Computed values

According to r²SCAN+rVV10, Mg4Si2O7(NH2)(OH) (space group Cm) has an E_f of -2.41 eV atom⁻¹.